formula & case & functional & remark & shortest bond from adsorbate H to surface Ta [Å] \\
\hline
atomic H adsorbed on bare θ-TaN(0001), ending in Ta & coverage 1.12 per nm² & RPBE & the surface is metastable, as it has a lower form & 2.02 \\